Li₂Ga₂SeS₃ [C2] by HISS+SOC → directional harmonic mean hole mass ⟨1/mh*⟩⁻¹ 0.573 m0, Hill shear modulus 24.73 GPa, E_VRH 63.49 GPa, highest zone-center phonon frequency of the computed cell 382.5 cm⁻¹, energy of mixing ΔE_mix (reference states: LiGaS₂ and LiGaSe₂, both in space group I4̄2d) 4.017 meV atom⁻¹, VRH Poisson's ratio 0.284
A-type Lu2O3 [P-3m1] by r²SCAN → orientationally averaged electronic relative permittivity εr,∞ 4.227, long-wavelength index of refraction (isotropic average) 2.056, ne − no -0.046; vs lab value: Lu2O3 (Ia-3): electronic permittivity 4, refractive index 1.9
InGaNAs [Pm] by GGA-PBEsol → compression modulus 85 GPa
SrSn4 [I4/mmm] by HSE (remark: without LO-TO splitting) → top zone-centre optical mode 163 cm⁻¹